Task: estimate the r2SCAN+rVV10 result for a surface Zr atom (bonded to 6 O, and to C of the adsorbate; 0.9 Å below the adsorbate-free surface's top heavy atom) beside intact adsorbed ZnEt2 on bare m-ZrO2(-111) surface (surface coverage 0.75 nm⁻²).
Answer: shortest bond length Zr-O 2.03 Å, longest bond length Zr-O 2.36 Å and bond length Zr-C (to the adsorbate) 2.82 Å